Simulation summary

hybrid DFT (HSE06) gives YLi$_3$Sb$_2$ (No. 164) a net spin moment of 0.00 μB/atom.

r2SCAN, from the elastic constants predicts that Tl$_{12}$PdLa$_4$ (No. 229) has a polycrystalline longitudinal sound velocity of 2.87 km/s, a polycrystalline transverse sound velocity of 1.56 km/s and a Debye characteristic temperature from elastic data of 171 K.

DFT (r2SCAN) gives C15 TiCo2 (Fd-3m) a current spin polarization of 48 %, a minimum plasma frequency over all directions of 3.28 eV, a free-carrier plasma frequency along the direction where it is highest of 3.28 eV, a product of bulk resistivity and electron mean free path of 14.1 10⁻¹⁶ Ω m², a best-axis resistivity scaling figure of merit ρ$_0$ × λ of 14.1 10⁻¹⁶ Ω m² and a ρ$_{0λ}$ along the worst transport axis of 14.1 10⁻¹⁶ Ω m².

strained cells' levels (r2SCAN, without spin-orbit coupling) gives In$_2$CuLiS$_4$ (No. 82) a deformation potential constant for holes of 0.7 eV.

hybrid DFT (HSE06) gives AgCN (R3m) a theoretical band gap of 4.23 eV.

DFT (r2SCAN) gives Tc$_2$TaGe (No. 225) an E$_{form}$ of -0.36 eV atom⁻¹.

DFT (r2SCAN) gives Ac$_3$LaSb$_2$ (No. 115) a crystallographic density D$_x$ of 7.94 g/cm^3 and a cohesive energy of 4.21 eV atom⁻¹.

r2SCAN+rVV10 gives PtPrAs (No. 194) a crystallographic density D$_x$ of 10.46 g/cm^3, a decomposition energy ΔE$_d$ (compound minus competing phases) of -73 meV per atom and a DOS(E$_F$) of 0.28 per eV per atom.